When WIr2Cu [No. 123] is calculated with LDA, the electronic DOS in a window of about ±0.2 eV centered on the Fermi energy is 0.787 states/eV per atom and the mean magnitude of the group velocity on the Fermi surface is 5.307 10⁵ m/s.